{"compound": "hcp Ru", "space_group": "P63/mmc", "system": "-0.75% uniaxial strain along [11-20]", "method": "LAK", "density of states N(E) averaged over approximately E_F ± 0.2 eV [states/eV per atom]": 0.828, "mean Fermi velocity ⟨v_F⟩ [10⁵ m/s]": 6.411, "ΔE vs. the undeformed cell [meV/atom]": 1.137, "axial stress under uniaxial loading (tensile positive) [GPa]": -3.569}
{"compound": "orthorhombic Mg2PtPd3", "space_group": "Cmmm", "system": "+1.5% biaxial strain in the (001) plane", "method": "DFT-LDA", "density of states N(E) averaged over approximately E_F ± 0.2 eV [states/eV per atom]": 0.439}
{"compound": "Bi2Te3-type In2Te3", "method": "DFT-LDA", "density of states N(E) averaged over approximately E_F ± 0.2 eV [states/eV per atom]": 0.305}
{"compound": "Co2Ni2AgAl5", "space_group": "P2/m", "system": "at 6 GPa", "method": "optB88-vdW", "density of states N(E) averaged over approximately E_F ± 0.2 eV [states/eV per atom]": 0.481}
{"compound": "monoclinic Pt2Fe5Pd3", "space_group": "P2/m", "method": "r²SCAN", "density of states N(E) averaged over approximately E_F ± 0.2 eV [states/eV per atom]": 0.626, "spin polarization near E_F [%]": -60.37, "largest single-site spin moment (m_max) [μB]": 3.244}
{"compound": "tetragonal Lu3PdNi2", "space_group": "P4/mmm", "system": "+2% biaxial strain in the (100) plane", "method": "AM05", "density of states N(E) averaged over approximately E_F ± 0.2 eV [states/eV per atom]": 0.643}
{"compound": "LaTiPt2Ge2", "space_group": "P-3m1", "system": "on the lattice of LaTiNi2Ge2", "method": "HSE", "density of states N(E) averaged over approximately E_F ± 0.2 eV [states/eV per atom]": 0.350}
{"compound": "tetragonal Ti2MnPd2CoAl2", "space_group": "P-4m2", "method": "DFT-LDA", "density of states N(E) averaged over approximately E_F ± 0.2 eV [states/eV per atom]": 0.626}
{"compound": "rhombohedral BaIrCu2", "space_group": "R-3m", "method": "r²SCAN", "density of states N(E) averaged over approximately E_F ± 0.2 eV [states/eV per atom]": 0.501, "mean Fermi velocity ⟨v_F⟩ [10⁵ m/s]": 4.484, "G_VRH [GPa]": 26.08, "isotropic Young's modulus in the Voigt–Reuss–Hill (VRH) scheme [GPa]": 70.54, "c11 [GPa]": 190.9, "c12 [GPa]": 90.22}
{"compound": "TaNb7", "space_group": "I4/mmm", "method": "DFT-LDA", "density of states N(E) averaged over approximately E_F ± 0.2 eV [states/eV per atom]": 1.485}
{"compound": "tetragonal CaCu2Sn2", "space_group": "I4/mmm", "method": "GGA-PBEsol", "density of states N(E) averaged over approximately E_F ± 0.2 eV [states/eV per atom]": 0.329}
{"compound": "cubic Hf2Co6B", "space_group": "Fm-3m", "system": "+1.5% biaxial strain in the (001) plane, other dimensions held", "method": "GGA-PBEsol", "density of states N(E) averaged over approximately E_F ± 0.2 eV [states/eV per atom]": 0.753, "spin polarization near E_F [%]": -11.90, "largest single-site spin moment (m_max) [μB]": 0.479, "magnetocrystalline anisotropy energy (positive for an easy axis) [meV/atom]": 0.004, "K_MCA (> 0 for an easy axis) [MJ/m³]": 0.053, "orbital magnetic moment of the most magnetic element [μB]": 0.019}
{"compound": "monoclinic Hf2TaSe4Te2", "space_group": "C2/m", "system": "+2.25% shear strain between [010] and [001]", "method": "rev-vdW-DF2", "density of states N(E) averaged over approximately E_F ± 0.2 eV [states/eV per atom]": 0.400, "ΔE vs. the undeformed cell [meV/atom]": 1.283, "shearing stress [GPa]": 0.719}
{"compound": "monoclinic La4SnAsTe2", "space_group": "P2/m", "system": "on the lattice of La4GeAsTe2", "method": "r²SCAN", "density of states N(E) averaged over approximately E_F ± 0.2 eV [states/eV per atom]": 0.323}
{"compound": "orthorhombic MoIr5", "space_group": "Cmmm", "method": "r²SCAN", "density of states N(E) averaged over approximately E_F ± 0.2 eV [states/eV per atom]": 0.671}
{"compound": "tetragonal ordered Hf0.4Ti0.6N", "space_group": "I4/mmm", "method": "GGA-PBEsol", "density of states N(E) averaged over approximately E_F ± 0.2 eV [states/eV per atom]": 0.381}
{"compound": "orthorhombic Cr3W", "space_group": "Immm", "method": "GGA-PBEsol", "density of states N(E) averaged over approximately E_F ± 0.2 eV [states/eV per atom]": 0.702, "mean Fermi velocity ⟨v_F⟩ [10⁵ m/s]": 4.747}
{"compound": "tetragonal Zr4RuAu", "space_group": "P4/mmm", "method": "DFT-LDA", "density of states N(E) averaged over approximately E_F ± 0.2 eV [states/eV per atom]": 0.634}
{"compound": "trigonal In3As2Sb", "space_group": "P-3m1", "method": "GGA-PBEsol", "density of states N(E) averaged over approximately E_F ± 0.2 eV [states/eV per atom]": 0.478}
{"compound": "tetragonal Hf3Mn2Ag", "space_group": "P4/mmm", "method": "HSE", "density of states N(E) averaged over approximately E_F ± 0.2 eV [states/eV per atom]": 0.384}
{"compound": "CaMgZn2Al2", "space_group": "P-3m1", "method": "HSE", "density of states N(E) averaged over approximately E_F ± 0.2 eV [states/eV per atom]": 0.280}
{"compound": "hexagonal Pt2Zn", "space_group": "P63/mmc", "method": "r²SCAN", "density of states N(E) averaged over approximately E_F ± 0.2 eV [states/eV per atom]": 0.687}
{"compound": "BaTiSe3", "space_group": "P63/mmc", "method": "r²SCAN", "remark": "doubtful", "density of states N(E) averaged over approximately E_F ± 0.2 eV [states/eV per atom]": 0.271}
{"compound": "triclinic PdO2F5", "space_group": "P1", "system": "at 1.5 GPa", "method": "r2SCAN+D3(BJ)", "density of states N(E) averaged over approximately E_F ± 0.2 eV [states/eV per atom]": 0.681}
{"compound": "orthorhombic Ag3Sn", "method": "r²SCAN", "density of states N(E) averaged over approximately E_F ± 0.2 eV [states/eV per atom]": 0.256}
{"compound": "trigonal TiPt2S3Se3", "space_group": "P3m1", "system": "-0.8% biaxial strain in the (0001) plane", "method": "rev-vdW-DF2", "density of states N(E) averaged over approximately E_F ± 0.2 eV [states/eV per atom]": 0.170, "ΔE vs. the undeformed cell [meV/atom]": 1.244, "mean biaxial stress (tension positive) [GPa]": -1.196}
{"compound": "6R-TaS2", "system": "-1.5% biaxial strain in the (0001) plane", "method": "r2SCAN-L", "density of states N(E) averaged over approximately E_F ± 0.2 eV [states/eV per atom]": 0.568}
{"compound": "tetragonal NiZr4N5", "space_group": "I4/m", "method": "r2SCAN+rVV10", "density of states N(E) averaged over approximately E_F ± 0.2 eV [states/eV per atom]": 0.292, "spin polarization near E_F [%]": -22.97, "largest single-site spin moment (m_max) [μB]": 1.349}
{"compound": "tetragonal Ca3CuN2O", "space_group": "P4/mmm", "system": "+2% uniaxial strain along [001]", "method": "GGA-PBEsol", "density of states N(E) averaged over approximately E_F ± 0.2 eV [states/eV per atom]": 0.530, "ΔE vs. the undeformed cell [meV/atom]": 3.742, "axial stress under uniaxial loading (tensile positive) [GPa]": 3.974}
{"compound": "tetragonal Pd3Co3Pt2Ni2", "space_group": "P4mm", "system": "on the lattice of Fe3Co3Pt2Ni2", "method": "r²SCAN", "density of states N(E) averaged over approximately E_F ± 0.2 eV [states/eV per atom]": 0.896, "spin polarization near E_F [%]": -69.54, "largest single-site spin moment (m_max) [μB]": 2.093}
{"compound": "monoclinic La3Pd2Ge4", "space_group": "C2/m", "method": "GGA-PBEsol", "density of states N(E) averaged over approximately E_F ± 0.2 eV [states/eV per atom]": 0.546}
{"compound": "tetragonal NbPdNO", "space_group": "P4/nmm", "method": "GGA-PBEsol", "density of states N(E) averaged over approximately E_F ± 0.2 eV [states/eV per atom]": 0.545}